Computed values

| compound | symmetry | theory | min. optical phonon freq. at Γ (imag. as negative) [cm^-1] |
|---|---|---|---|
| PbGe6S2Se5 | C2/m, no. 12 | PET-MAD-S 1.6 (machine-learned potential) | -101.5 |